DFT results

rev-vdW-DF2 on r²SCAN+rVV10 geometries gives one Kr atom in amorphous Si3N4 (at one cell's lowest site, centred 2.33 Å from the nearest atom of the undisturbed glass, closest contact Kr to N 2.60 Å) (remark: not checked against measurements; a learned potential made the glass) a solution energy (from the free gas, negative if bound) of 2.19 eV.

r²SCAN with HSE06 band edges + a hydrogenic model with r²SCAN's band mass gives a sodium dopant on a germanium site in zinc-blende GeSi (remark: not converged with the cell's size) a transition level above valence band (0/-1) of 0.03 eV and a transition level below conduction band (0/-1) of 1.06 eV.

HISS gives a threefold-coordinated N with a dangling bond (bonded to two Si and one Ga) near Si$_{3}$N$_{4}$/Al$_{0.25}$Ga$_{0.75}$N interfaces on polar Al$_{0.25}$Ga$_{0.75}$N faces (1.4 Å into the amorphous Si3N4 from interface 1, the metal face, (0001), of Al0.25Ga0.75N against Si3N4, total charge 0, reaction: N• + H2 → N-H + H) (remark: one path at one site in one model; the dangling bond's spin starts on another atom; an end point may not be fully relaxed; not checked against measurements) a forward barrier of 0.69 eV, a reverse barrier of 0.68 eV and a reaction energy (final less initial state) of 0.01 eV.

HSE06 gives a selenium substitutional in silicon-I (Δμ$_{i}$ = 0 for all elements, relative to the elemental phases) (remark: not checked against measurements) a formation energy with Fermi level in mid gap of 1.30 eV, a most stable charge with Fermi level in mid gap of 1 e, a formation energy with Fermi level at valence band top (charge +2) of 0.24 eV, a formation energy with Fermi level at valence band top (charge +1) of 0.73 eV and a formation energy with Fermi level at valence band top (charge 0) of 1.58 eV.

PBEsol gives the B step (close-packed, with a triangular microfacet) on the (111) surface of Pb (Fm-3m) (unreconstructed, one layer high, from the vicinal (332) surface with terraces 16.1 Å wide, mean over the Pb atoms with 9 neighbours within 4.18 Å) an outward displacement from the bulk site (normal to the vicinal surface) of -0.06 Å and a mean change in its bond lengths from the bulk of -1.2 %.

a collision-limit estimate on CCSD(T)//PBE0-D3(BJ) predicts that the gas-phase reaction GeMe2(NH2)2 → GeMe(NH2)2 + Me (remark: not checked against measurements) has a log10 of an upper bound on the high-pressure rate constant in s⁻¹ (200 °C) of -17.4, a log10 of an upper bound on the high-pressure rate constant in s⁻¹ (300 °C) of -11.1 and a log10 of an upper bound on the high-pressure rate constant in s⁻¹ (400 °C) of -6.6.

r²SCAN + T-matrix and Boltzmann transport gives a nickel dopant on a carbon site in 3C-silicon carbide (q = +2, Ni relaxed into a vacancy–Ni_i-like complex, phonon–electron scattering omitted, n$_{def}$ = 1 × 10^20 cm^-3) (remark: this method missed its lab check on dopants that give free carriers; the defect's scattering is probably a little low) a mean phonon-defect scattering rate from the force-constant change alone (2 THz) of 0.58 ns⁻¹, a mean phonon-defect scattering rate from the force-constant change alone (3 THz) of 4.7 ns⁻¹, a mean phonon-defect scattering rate from the force-constant change alone (4 THz) of 42 ns⁻¹, a mean phonon-defect scattering rate from the force-constant change alone (6 THz) of 87 ns⁻¹, a mean phonon-defect scattering rate from the force-constant change alone (8 THz) of 160 ns⁻¹ and a mean phonon-defect scattering rate from the force-constant change alone (12 THz) of 130 ns⁻¹.

r²SCAN on r²SCAN+rVV10 geometries gives an Ir atom (in C10H14IrO4; bonded to 3 O, and to 3 O of the surface) of the adsorbed product of the step O-H* + Ir(acac)3 → O-Ir(acac)2* + Hacac on hydroxylated α-Al2O3(0001), with 15.3 bridging OH per nm² (coverage 0.73 per nm²) (remark: the product may have lower forms) a Bader charge of Ir (ground state) of 1.48 e, a Bader charge of Ir (with the core hole, counting its charge) of 1.48 e and an adsorbate's gain of Bader electrons with the core hole (which overstates the charge transfer) of 0.43.

scalar-relativistic MP2 predicts that an isolated system of one neutral argon atom and one neutral lead atom (lowest electronic state found, relative to the separated-atom limit) (remark: not checked against measurements; lacks spin-orbit coupling, which matters here) has an interaction energy (2.8 Å apart) of 0.081 eV and an interaction energy (3 Å apart) of -0.026 eV.

rev-vdW-DF2 predicts that the band of the symmetric W-F stretch of F bonded to W (mixed with the bend of OH bonded to two Hf; one mode per cell) at the reacting site after the step O-H* + WF6 → O-WF5* + HF on hydroxyl-terminated monoclinic HfO$_{2}$($\bar{1}$11) with 2.3 terminal and 2.3 bridged OH per nm² (1.3 nm² supercell) (remark: such values missed their lab check in r2SCAN+rVV10; the product may have lower forms) has a harmonic wavenumber of 685 cm-1.

rev-vdW-DF2 predicts that a 5-layer stack of WS2 in AbA CaC AbA CaC AcA stacking (stacking listed bottom to top, anions in uppercase) (remark: not checked against measurements) has a spacing between the facing atomic planes of layers 1 and 2 (from the bottom) of 3.051 Å, a spacing between the facing atomic planes of layers 2 and 3 (from the bottom) of 3.050 Å, a spacing between the facing atomic planes of layers 3 and 4 (from the bottom) of 3.050 Å and a spacing between the facing atomic planes of layers 4 and 5 (from the bottom) of 3.056 Å.

r²SCAN+rVV10 gives polar orthorhombic (Pca21) HfO2 with Ce on 6.25% of the cation sites ((001) film at -3% biaxial strain, one quasi-random Hf30Ce2O64 cell) an effective coordination number of Ce of 6.6, a mean bond length of Ce of 2.234 Å, an effective coordination number of Hf of 6.8, a mean bond length of Hf of 2.110 Å, an effective coordination number of O of 3.4 and a mean bond length of O of 2.113 Å.

PBEsol on HSE06 geometries predicts that the mean line of the regular O atoms inside the amorphous SiO2 on the channel's upper face in a stack of Al2O3/SiO2 on Si(001) (remark: one small model of the interface) has a standard deviation over atoms of the initial-state O 1s shift of 0.19 eV.

optB88-vdW//rev-vdW-DF2 gives delta-Pd$_{2}$Al$_{3}$ (P$\bar{3}$m1, #164) (remark: not checked against measurements; counts from a falsely ferromagnetic state of an element) a harmonic free energy of formation at 200 °C of -0.775 eV/atom, a harmonic free energy of formation at 300 °C of -0.772 eV/atom and a harmonic free energy of formation at 400 °C of -0.770 eV/atom.

r²SCAN+rVV10 gives antipolar orthorhombic (Pbca) ZrO2 with Y on 6.25% of the cation sites and compensating vacancies on 1.56% of the O sites, with the dopants filling adjacent cation planes in turn, normal to the polar phase's b axis (Zr$_{30}$Y$_{2}$O$_{63}$ supercell, zero stress) a shortest edge of the pseudocubic cell of 5.049 Å, a middle edge of the pseudocubic cell of 5.110 Å and a longest edge of the pseudocubic cell of 5.273 Å.

RPBE//rev-vdW-DF2 predicts that the reaction IrF2* → IrF* + F* on Ir(211) (remark: this method puts whole depositions too far uphill) has a reaction energy (each species adsorbed separately) of -0.89 eV.